InGaSTe2 (Cc, monoclinic), -1.5% biaxial strain in (001), no Poisson relaxation
functional: HSE
computed band gap: 2.12 eV

AuSnAs (R3m, rhombohedral)
functional: r²SCAN
computed band gap: 0.93 eV

ordered Ge0.75Si0.25 (P3m1, trigonal), -1% biaxial strain parallel to (0001)
functional: N12-SX
computed band gap: 0.87 eV

Pt4Cd (R-3m, rhombohedral)
functional: DFT-LDA
computed band gap: 0.00 eV

NbWRhCu (Pmm2, orthorhombic)
functional: HISS
computed band gap: 0.00 eV

Cs2KIrH6 (Fm-3m)
functional: HSE
computed band gap: 3.92 eV

Cd2HgSe3 (Cm)
functional: HISS+SOC
computed band gap: 0.99 eV

CaGeP2 (I-42d, tetragonal)
functional: TASK
computed band gap: 1.60 eV